formula  space group  theory  K0 [GPa]
ScZr3C4  Pm-3m  DFT (r2SCAN)  214